Task: estimate the DFT (PBEsol) result for Ga6AlP3As4 (space group R3m) (-3% uniaxial strain along [11-20]) (remark: doubtful).
Answer: electron effective mass 0.25 mₑ

Q: What does DFT (PBEsol) give for a two-dimensional crystal of InGaTe2 (remark: doubtful)?
A: The electron effective mass is 0.12 mₑ.